Computed values

Crystal & Space group & Theory & Electronic density of states near the Fermi level (within about 0.2 eV) [states/eV per atom] & avg. Fermi velocity v$_F$ [10⁵ m/s] \\
\hline
RuCuNb$_2$ & P4/mmm & PBE+D2 & 0.791 & 3.317 \\